DFT results

Within DFT-r2SCAN, TiPd4Ni3Ge4 [P-42m] is found to have a magnetic moment of 0.1 μB/atom.

the orthorhombic barium germanide Ba<sub>3</sub>Ge<sub>4</sub> (100) surface [Immm] (6.4-Å-thick slab) was studied in DFT-PBEsol, where its work function equals 2.9 eV.

A two-dimensional crystal of Bi<sub>2</sub>SSeI<sub>2</sub> was studied in DFT-r2SCAN (remark: doubtful), where its ionization potential equals 6.4 eV.

tetragonal plutonium iridium silicide PuIr<sub>2</sub>Si<sub>2</sub> [P4/nmm] was studied in MACE-MPA-0 (machine-learned potential) (remark: not the ground state), where its cell volume per atom equals 17 Å³/atom.

A neutral As-on-P antisite (next to 4 Al) in GaAl3P2As2 [P3m1] (32-atom cell, from the pure elements) was studied in r2SCAN+D4, where its energy of formation equals 0.2 eV.

Within vdW-DF, a neutral Al-on-Nb antisite (Al<sub>Nb</sub>) in cubic intermetallic NbNiCuAl [F-43m] (32-atom supercell, elemental reference states) (remark: doubtful: it includes the strain energy of another functional's geometry) is found to have an energy of formation of -0.9 eV.

the monoclinic intermetallic Ir<sub>8</sub>Ni<sub>3</sub> (001) surface [C2/m] (9.3-Å-thick slab) was studied in DFT-PBEsol, where its work function equals 4.8 eV.

A neutral native S interstitial (S<sub>i</sub>) in tetragonal potassium copper sulfide KCu<sub>4</sub>S<sub>3</sub> [P4/mmm] (32-atom supercell, elemental reference states) was studied in PET-MAD-S 1.6 (machine-learned potential), where its energy of formation equals 1.2 eV.

The (110) surface of Cu2HgGeSe2Te2 [Fmm2] (14.9 Å film) was studied in DFT-r2SCAN, where its DOS within ~0.2 eV of E<sub>F</sub> equals 0.236 states/eV per atom.

Within DFT-PBEsol, a neutral N interstitial (N<sub>i</sub>) in orthorhombic calcium tungsten boride CaW<sub>2</sub>B<sub>6</sub> [Immm] (27-atom supercell, elemental reference states) is found to have an energy of formation of 1.0 eV.

Within rev-vdW-DF2, rhombohedral intermetallic La<sub>3</sub>Ir<sub>2</sub> [R-3] is found to have a DOS within ~0.4 eV of E<sub>F</sub> of 0.771 states/eV per atom.

Hf3P [I-4] was studied in optB88-vdW, where its DOS within ~0.4 eV of E<sub>F</sub> equals 0.697 states/eV per atom.

C replacing Si (C<sub>Si</sub>) in rhombohedral Ge<sub>5</sub>Si [R32] (substituted fraction x = 1/8) was studied in DFT-r2SCAN, where its cell length a equals 6.812 angstrom, its c-axis lattice parameter equals 19.49 angstrom, its mean distance between the dopant and its 4 nearest neighbours equals 2.071 angstrom and its relative change in volume per atom equals -2.300 %.

Within MACE-MPA-0 (machine-learned potential), monoclinic vanadium tin oxide V<sub>2</sub>SnO<sub>6</sub> [Cm] is found to have a cell volume per atom of 12 Å³/atom.

Within PBEsol+DMFT, Ca2MnBr6 [C2/m] is found to have a maximum long-time d-shell magnetic moment in the paramagnetic phase of 4.879 Bohr magnetons and a maximum equal-time d-shell moment of 4.891 Bohr magnetons.

the cubic rubidium ruthenium iodide Rb<sub>2</sub>RuI<sub>6</sub> (111) surface [Fm-3m] (12.7-Å-thick slab) was studied in r2SCAN+rVV10, where its maximum local spin moment equals 1.514 Bohr magnetons.

A neutral Cu-site vacancy (V<sub>Cu</sub>) in orthorhombic intermetallic Ta<sub>3</sub>Ru<sub>4</sub>Cu [Pmmm] (cell size N<sub>atoms</sub> = 32) was studied in DFT-HSE06, where its DOS within ~0.4 eV of E<sub>F</sub> equals 0.202 states/eV per atom.

Within vdW-DF-C09, monoclinic intermetallic Ca<sub>3</sub>Pd<sub>2</sub>Au<sub>7</sub> [C2/m] is found to have a DOS within ~0.4 eV of E<sub>F</sub> of 0.366 states/eV per atom.

the tetragonal intermetallic MgWRh<sub>2</sub> (110) surface [P4/mmm] (8.1-Å-thick slab) was studied in DFT-HSE06, where its work function equals 4.6 eV.

orthorhombic intermetallic LaRhSn<sub>2</sub> [Cmcm] was studied in r2SCAN+D3(BJ)-ATM, where its cell volume per atom equals 25 Å³/atom.

Within r2SCAN+D3(BJ), Bi replacing Se (Bi<sub>Se</sub>) (site 1 of 4) in trigonal HfSeTe [P3m1] (substituted fraction x = 1/16) is found to have a cell length a of 3.856 angstrom, a c-axis lattice parameter of 26.13 angstrom, a mean distance between the dopant and its 3 nearest neighbours of 2.997 angstrom and a relative change in volume per atom of 0.293 %.

Within DFT-HSE06, Lu replacing Au (Lu<sub>Au</sub>) in L12 Cu<sub>3</sub>Au (substituted fraction x = 1/8) (remark: doubtful) is found to have a ΔE<sub>sub</sub> of 0.1 eV.

Zn3Al [P4/mmm] was studied in DFT-r2SCAN, where its cell volume per atom equals 15 Å³/atom.

the tetragonal intermetallic V<sub>2</sub>WRh (110) surface [P4/mmm] (8.6-Å-thick slab) was studied in HISS+SOC, where its work function equals 4.5 eV.